First-principles data

At the r2SCAN+rVV10 level, SbTeI (space group C2/m) shows a bulk modulus of 20 GPa.
According to DFT (r2SCAN), Zr4RhSi (space group I422) has a bulk modulus of 132 GPa.